cubic cesium lanthanum fluoride Cs3LaF6 (Fm-3m); HSE06; calculated minimum direct energy gap 7.14 eV
rhombohedral barium iron zirconium oxide Ba2FeZrO6 (R-3m); r²SCAN+U; calculated minimum direct energy gap 0.78 eV
tetragonal intermetallic Rb2TlIn2 (I4/mmm); HSE06; calculated minimum direct energy gap 0.63 eV
monoclinic Mg3SiS4Br2 (P21); HSE06; calculated minimum direct energy gap 4.60 eV
rhombohedral lead titanium oxide PbTiO3 (R-3); r²SCANh; calculated minimum direct energy gap 3.71 eV; density 6.09 g cm⁻³ [experimental value: PbTiO3 (P4mm): density = 7.96 g/cm³]
cubic cesium tantalum telluride Cs3TaTe4 (I-43m); HSE06; calculated minimum direct energy gap 2.22 eV
orthorhombic sodium cobalt fluoride NaCoF3 (Cmcm); r²SCAN; calculated minimum direct energy gap 1.79 eV
monoclinic Rb2TiSiO5 (Cm); r²SCAN; calculated minimum direct energy gap 4.18 eV